DFT results

We ran r2SCAN+rVV10 on AuSn₄(010) with a Nb₃B₄(001) overlayer and found that its work of separation is 2.76 J/m², its shortest distance across is 2.73 Å and its contact potential is -0.426 eV.
We ran HSE06 + spin-orbit coupling on the InAs–MgSe heterointerface, coherently strained to (110)-oriented InAs₀.₆₂₅P₀.₃₇₅ and found that its hole barrier from the first layer into the second is 1.86 eV, its calculated first layer's gap is 0.347 eV and its calculated second layer's gap is 3.39 eV.
We ran r2SCAN+rVV10 on MoSe₂(0001) with a Mg₂Ge(111) overlayer and found that its work of separation is 0.505 J/m², its shortest distance across is 2.76 Å and its interface dipole is -1.19 eV.
We ran r2SCAN+rVV10 with HSE06 band edges on BaPd(010)/Ga₃PO₇(11-20) (remark: this method failed a lab check: a barrier's change between two metals on one substrate) and found that its electron barrier is 1.31 eV and its hole barrier is 4.16 eV.
We ran r2SCAN+rVV10 on GaGeTe(0001) with a rhombohedral LaAlO₃(0001) overlayer and found that its work of separation is 0.290 J/m², its shortest distance across is 3.20 Å and its interface dipole is -0.111 eV.
When the interface between Sb(0001) and Ca-terminated CaTiO₃(010) is calculated with r2SCAN+rVV10 (remark: this method failed a lab check: a work of adhesion's change between two substrates), the work of separation is 0.370 J/m², the work of adhesion (at most twice the metal's surface energy) is 0.368 J/m² and the contact angle is 77.0 degrees.
We ran r2SCAN+rVV10 on Mo(110) on HfO2(101) (tetragonal zirconia structure) and found that its spacing is 1.34 Å.
We ran r2SCAN+rVV10 on Pm-3m ScAl3(110) on Im-3m W(110), fit 4 and found that its work of separation is 3.67 J/m², its shortest distance across is 2.46 Å and its contact potential is -0.879 eV.